## ethylcyclopentadienyl adlayer on the mixed Co/Si-terminated CoSi2(110) surface, 1.21 nm² cell
rev-vdW-DF2 results
remark: not checked against measurements
ΔEf per adsorbate at 0.8 nm^-2 vs. CH4(g) and H2(g), mean: 6.04 eV
ΔEf per adsorbate at 1.6 nm^-2 vs. CH4(g) and H2(g), mean: 6.08 eV
ΔEf per adsorbate at 2.5 nm^-2 vs. CH4(g) and H2(g), mean: 6.10 eV
ΔEf per adsorbate at 3.3 nm^-2 vs. CH4(g) and H2(g), mean: 6.37 eV
ΔEf per adsorbate at 4.9 nm^-2 vs. CH4(g) and H2(g), mean: 6.81 eV

## bare β-Ga2O3(010) slab, etch step Cl2(g) → Cl (on 1 O) + Cl (on 2 Ga), with the surface's O-Ga formed (Cl2 breaking its Cl-Cl bond), 1.37 nm² cell
r2SCAN+rVV10 results
remark: the surface is metastable, as it has a lower form
change in surface-normal dipole per cell with products adsorbed vs. the pre-reaction surface (outward positive): 0.04 e Å

## amorphous SiO2 with 4.1 OH per nm², reaction (O)2ZrCl2* + H2O → (O)2ZrCl(OH)* + HCl (co-reactant's ligand exchange; following O-H* + ZrCl4 → O-ZrCl3* + HCl and then O-H* + O-ZrCl3* → (O)2ZrCl2* + HCl; the grafted Zr is bonded to two O and one OH of the surface), 1.45 nm² cell
transition-state theory on HSE06-D3(BJ)//r2SCAN+rVV10 with a CCSD(T) cluster correction results
remark: r2SCAN+rVV10 missed its lab check on barriers; one patch of a glass that a learned potential made; the products lie above the transition state
log10(r/s⁻¹) per free site from the gas at 1 Torr and 200 °C: 2.0
log10(r/s⁻¹) per free site from the gas at 1 Torr and 300 °C: 1.9
log10(r/s⁻¹) per free site from the gas at 1 Torr and 400 °C: 1.9
log10(kf/s⁻¹) at 100 °C starting from the adsorbed pre-reaction complex: -0.6
log10(kf/s⁻¹) at 200 °C starting from the adsorbed pre-reaction complex: 2.0
log10(kf/s⁻¹) at 300 °C starting from the adsorbed pre-reaction complex: 3.7

## OH-terminated m-HfO2(-111) (terminal OH: 2.3 nm⁻², bridging OH: 2.3 nm⁻²), Si atom (bonded to F and 3 C) of intact adsorbed SiMe3F, coverage 0.76 per nm²
r2SCAN ΔSCF on r2SCAN+rVV10 geometries results
remark: not checked against measurements; at best metastable, as a reacted form is lower
core-level Si 2p3/2 binding-energy shift (relative to Si bonded to F and 3 C in gaseous SiMe3F): 0.04 eV
initial-state part of the Si 2p3/2 shift (relative to Si bonded to F and 3 C in gaseous SiMe3F): 1.10 eV
final-state (screening) part of the Si 2p3/2 shift (relative to Si bonded to F and 3 C in gaseous SiMe3F): -1.06 eV

## H/Ge(111) at a coverage of one H on every top-layer Ge atom, etch step (*Ge)GeH(OH)2 + HF(g) + H2O(g) → *GeH + GeHF(OH)2(g) + H2O(g) (HF breaking the last Ge-Ge back bond, with H2O as the proton's relay), 1.25 nm² cell
r2SCAN+rVV10 results
remark: not checked against measurements
E(slab with both reactants co-adsorbed) − E(slab) − ΣE(isolated molecules): -1.21 eV
reaction energy from separated reactants to separated products: -0.09 eV
ΔE (separated reactants → adsorbed products): -0.64 eV
combined desorption energy of the two volatile products: 0.55 eV

## amorphous indium gallium oxide with an atomic In:Ga ratio of 1:1, O atom (bonded to 3 In at 2.03 to 2.10 Å), defect-free, quenched sample 5
LAK on r2SCAN geometries results
remark: such values missed their lab check; a learned potential made the glass
¹⁷O NMR quadrupolar coupling parameter C_Q: 4.01 MHz

## diamond (carbon), Mg_C-Al_C, in its lowest form at each charge
HSE results
defect relaxation volume in charge state +1 at EF = E_VBM: 16.7 Å3
relaxation volume at charge +1, Fermi level at the bottom of the conduction band: 17.5 Å3
dE_f/dε_∥ ((001) biaxial strain, tension positive, charge state +1, EF = E_VBM): -862 meV/%
strain derivative of the defect formation energy for uniaxial stress along [110] (tensile strain positive), charge state +1, EF at the VBM, minimum over defect orientations: -502 meV/%
strain coefficient of the formation energy (tension positive) for uniaxial loading along [110] with free lateral relaxation, most positive over orientations, charge +1, Fermi level at EV: -352 meV/%

## surface obtained by adding 10.2 Cl atoms per nm² to pristine Si(100) with tilted dimers in p(2×2) order, one impact of a neutral 35 eV Ar atom, incident along the normal, aimed at a point 0.1 Å from the highest Si atom, on a line that passes 1.85 Å from Cl 1.0 Å above the top and 0.10 Å from Si at the top, slab at 0 K, depths below the host's highest atom, negative above it
r2SCAN molecular dynamics results
remark: one trajectory, not a mean
slab kinetic energy at 43.4 fs: 22.64 eV
slab kinetic energy at 75.1 fs: 12.65 eV
slab kinetic energy at 102.1 fs: 12.72 eV
slab kinetic energy at 129.1 fs: 10.84 eV
slab kinetic energy at 171.1 fs: 11.98 eV
slab kinetic energy at 631.6 fs: 6.70 eV

## an O vacancy near the interface of HfO2 on Ga-terminated GaAs(001), 4.4 Å into the amorphous HfO2 from interface 2, the lower cation-terminated (001) face of GaAs against HfO2, at a site bonded to 3 Hf
HSE results
remark: one site in one model
M_tot (spin) for charge state +2: 0.00 Bohr magnetons
R_min(Hf-Hf) across the vacancy (charge +2): 3.52 angstrom

## interstitial H in amorphous In-Ge oxide (In:Ge = 5:1), charge -1, as a hydroxyl whose O is bonded to In at 2.13 Å, In at 2.22 Å, with the next O 1.59 Å from H
r²SCAN results
remark: a learned potential made the glass; this method's wavenumbers just missed their lab check
O-H stretching frequency in the harmonic approximation: 3109 1/cm
interatomic distance of the O–H bond: 0.994 angstrom
QTAIM charge of H: 0.60 e

## amorphous gallium zinc oxide with an atomic Ga:Zn ratio of 1:1, O atom (bonded to 3 Ga; 3.64 Å from the defect) at interstitial H (charge -1; as a hydroxyl; nearest metals Zn at 2.5 Å, Ga at 2.5 Å, Zn at 2.5 Å, Ga at 2.6 Å and Ga at 3.0 Å)
LAK on r2SCAN geometries results
remark: such values missed their lab check; a learned potential made the glass; metals trap two of the electrons; includes a lasting rearrangement of the glass
¹⁷O NMR quadrupolar coupling parameter C_Q: 4.97 MHz

## reaction Mo((CH3)3CN)2(N(CH3)2)2* → Mo((CH3)3CN)(N(CH3)2)2* + (CH3)3CN* on Si-terminated Mo3Si(110)
rev-vdW-DF2 results
remark: the barrier may be far too high, as the path may not begin at the reactant's lowest pose
ZPE(TS) − ZPE(reactant state): 0.03 eV

## zinc-blende GaSb in F-43m, Si on Sb's site next to Te on Sb's site, charge 0, Cs symmetry, local vibrational mode: the highest of 3
r²SCAN results
harmonic frequency ω: 362 1/cm
harmonic mode frequency ω (64-site supercell, Brillouin zone sampled at one point): 361 1/cm
harmonic wavenumber for ²⁸Si → ³⁰Si isotopic substitution at the Si atom of the defect: 352 1/cm

## wurtzite aluminum nitride in P63mc, hexagonal, Ru_Al defect, charge -2, spin 3/2, about C3v symmetry, nucleus: Ru with 4 N at 2.16 to 2.21 Å, part of the defect and with the most spin
HSE results
remark: transition-metal guests' couplings missed their lab check; the orbital term is left out, and may be large
smallest-magnitude principal value of the ¹⁰¹Ru hyperfine tensor: 43.9 MHz
principal component of the ruthenium-101 hyperfine interaction with the second-largest magnitude: 52.5 MHz
largest-magnitude principal value of the ¹⁰¹Ru hyperfine tensor: 52.5 MHz
A_iso core-polarization term for ¹⁰¹Ru: 16.5 MHz

## (001)-oriented polar orthorhombic Hf0.5Zr0.5O2 (space group Pca2_1) between short-circuited titanium-terminated TiN(111) electrodes, 8 cation planes thick, ordered alloy, rock-salt TiN strained to fit the film, abrupt single-domain model, polarization counted from cubic fluorite, polarized from bottom to top, with one O vacancy in the outermost layer at the top interface, one per 79 Å², neutral cell, planes counted from the interface that the polarization points away from
r2SCAN+rVV10 results
remark: not checked against measurements; the film became distorted at an interface
ΔE_band relative to EF at cation plane no. 7 (defective − defect-free): 0.30 eV
ΔE_band relative to EF at cation plane no. 8 (defective − defect-free): 0.21 eV

## (0001)-oriented β-Si3N4 with 6.0 NH2 and 6.0 NH surface species per nm², band of the Hf-N stretch of N bonded to two C and Hf (one mode per cell) at the reacting site before the step N-Hf(NH2)(NEtMe)2* + NH3 → N-Hf(NH2)2(NEtMe)* + HNEtMe (earlier: Hf(NEtMe)4 binds at N-H and loses NEtMe as HNEtMe, then NH3 replaces the grafted group's NEtMe with NH2, releasing HNEtMe), 1.5 nm² cell
GGA-PBEsol results
⟨d⟩ of the stretching bonds: 2.063 angstrom

## bare wurtzite ZnO(10-10), reaction H2O → OH* + H* (dissociative adsorption), 1.34 nm² cell
r2SCAN+rVV10 results
TS bond length of the new H-O bond: 1.25 angstrom
TS bond length of the new O-Zn bond: 1.98 angstrom
saddle-point distance R(H···O) of the bond broken in the reaction: 1.20 angstrom
TS imaginary frequency (lower bound): 774 1/cm

## amorphous In-Ga-Zn oxide (In:Ga:Zn = 5:1:3), In atom (bonded to 6 O; 3.59 Å from the defect) at an O vacancy with one H 3.8 Å away (charge -1; as H on metal; the missing O was bonded to 1 Ga and 2 Zn; the metals nearest to the vacant site are In at 1.6 Å, In at 1.8 Å, Zn at 1.9 Å, Zn at 3.5 Å and In at 3.6 Å)
r²SCAN results
remark: such values missed their lab check, which had only other elements; a learned potential made the glass; it may ionize in a larger cell; metals trap two of the electrons, and in HSE06 such forms are almost never as stable as charge +1
¹¹⁵In nuclear quadrupole coupling constant (C_Q): -225 MHz
EFG asymmetry parameter η: 0.57

## 4H-silicon carbide, P_C-Be_Si, in its lowest form at each charge
HSE results
remark: not checked against measurements
formation energy relative to the unstrained crystal at -1.5% hydrostatic volume strain, defect charge 0: 169 meV
formation energy relative to the unstrained crystal at +1.5% hydrostatic volume strain, defect charge 0: -169 meV
change in defect formation energy at -2% biaxial strain in the (001) plane for charge state 0: 305 meV
formation energy at -1% strain under [100] uniaxial stress relative to the unstrained crystal, charge state 0, energetically most favourable orientation: 6 meV
formation energy at +1% strain under [100] uniaxial stress relative to the unstrained crystal, charge state 0, energetically most favourable orientation: -120 meV

## undercoordinated In with one dangling bond, two bonds to As and one to O near the interface of Al2O3-capped, In-terminated InAs(001), 0.7 Å into the InAs from interface 2, the lower cation-terminated (001) face of InAs against Al2O3, total charge +1, reaction: In-H → bare In + H in a nearby bond
HSE06 + transition-state theory with a kT/h prefactor results
remark: one path at one site in one model; the atom ends bonded to another, not bare; may include a change elsewhere in the stack; not checked against measurements
base-10 logarithm of the reverse rate constant (s⁻¹) including zero-point energy at 125 °C: -0.7
base-10 logarithm of the reverse rate constant (s⁻¹) including zero-point energy at 400 °C: 5.1

## titanium silicon carbide in P63/mmc, hexagonal, Pd_Si defect
PBEsol on r2SCAN geometries results
remark: not checked against measurements
heat of solution of palladium (references: bulk Pd and bulk Si): 0.79 eV

## aqueous cleavage of the Sc-N bond of ScCl2(H2O)-NHSc(OH)2(H2O) (a cluster model of ScN) by H2O2 (keeping its O-O bond), 3 further explicit waters, etchant at 1 mol/L, a path on which the metal first binds the new group
ωB97M-V/SMD//B3LYP-D4 results
remark: this method missed its lab check; includes the metal's uptake of water; the metal may hold too few waters; forms with a further bridge, which can be much lower, were left out
electronic energy of the entrance-channel complex relative to the separated-reactant asymptote: -165.3 kJ mol⁻¹
relative electronic energy of TS1 (Sc–O bond forming, separated reactants = 0): -153.7 kJ mol⁻¹
electronic energy ΔE of intermediate 1 (bond unbroken, new ligand other than H₂O on the metal centre) with respect to the free reactants: -171.1 kJ mol⁻¹
Eel(TS2, H transfer) − Eel(separated reactants): -168.9 kJ mol⁻¹
electronic energy of the second intermediate (bond intact, new non-water ligand on the metal) relative to separated reactants: -189.0 kJ mol⁻¹
relative electronic energy of the product complex (separated reactants set to zero): -240.8 kJ mol⁻¹

## B on Si's site with added H near the interface of HfO2/SiO2 on Si0.75Ge0.25(001) strained to Si, 7.3 Å into the Si0.75Ge0.25 from interface 1, the upper (001) face of Si0.75Ge0.25 against SiO2
r²SCAN results
remark: one site in one model; one charge is only metastable; the same calculation in HSE06 missed its lab check
Fermi level position above the Si0.75Ge0.25 VBM where the stable charge state changes between 0 and -1: 0.88 eV

## YAG (YAG) in Ia-3d, cubic, Se_O defect, with the pure elements as reservoirs
HSE results
remark: not checked against measurements
defect formation energy at mid-gap: 6.69 eV
stable charge state q at midgap EF: 0.00 e
E_f(q = +4, EF = E_VBM): -1.59 eV
E_f(q = +2, EF = E_VBM): 2.35 eV
E_f(q = 0, EF = E_VBM): 6.69 eV